DFT results

ScAl in Pm3̄m, #221, niobium impurity atoms dissolved, Δμi ≤ 0 and vacancy E_f ≥ 0 as the only bounds on the rich limits, no limits from other compounds by optB86b-vdW on r2SCAN geometries (remark: the same calculation in r2SCAN missed its lab check; this route is in doubt) -> equilibrium activation energy of diffusion by Sc vacancies, from its most stable site (Sc-rich) 4.40 eV, equilibrium activation energy of diffusion by Al vacancies, from its most stable site (Sc-rich) 3.28 eV, equilibrium activation energy of diffusion by Sc vacancies, from its most stable site (Al-rich) 1.70 eV, equilibrium activation energy of diffusion by Al vacancies, from its most stable site (Al-rich) 4.39 eV